Calculated properties

Within HSE06, a Hg(Ge) center in Ge-I (at the measured lattice, charge 0, spin 1, about C3v symmetry, nucleus: Ge with 3 Ge at 2.42 to 2.44 Å and 1 Hg at 2.57 Å, 2.57 Å from the atom with the most spin, mean of 3 alike) (remark: the ground state is unsure; probably depends on the cell's size; sensitive to the k-mesh; the isotropic part lacks core polarization) is found to have an isotropic component of the germanium-73 hyperfine tensor of -11.8 MHz and an anisotropic ⁷³Ge hyperfine coupling constant b (A∥ = a + 2b) of -5.22 MHz.

Within DD-PBE0 on HSE06 geometries, a Cr(Si) center in zincblende Si0.5Ge0.5 (an ordered alloy, charge -1, spin 3/2, about C3v symmetry, nucleus: Ge with 4 Si at 2.40 to 2.41 Å, 6.06 Å from the atom with the most spin, mean of 6 alike) (remark: may be spin-contaminated; the isotropic part lacks core polarization) is found to have an isotropic component of the germanium-73 hyperfine tensor of 1.09 MHz and an anisotropic ⁷³Ge hyperfine coupling constant b (A∥ = a + 2b) of 0.24 MHz.